Calculated properties

Mo(CH3NCH2)(N(CH3)2) adsorbed on Si-terminated hexagonal MoSi2(10-11) by rev-vdW-DF2 -> nearest-neighbour Mo_ads–Si_surf distance 2.50 Å, shortest Mo-Mo bond length at the adsorbate/surface interface 3.39 Å, nearest-neighbour N_ads–Si_surf distance 1.87 Å, d(Mo–C) in the adsorbate 2.15 Å, r_max(Mo–N), adsorbate-internal bonds 2.16 Å, r_max(C–N), adsorbate-internal bonds 1.47 Å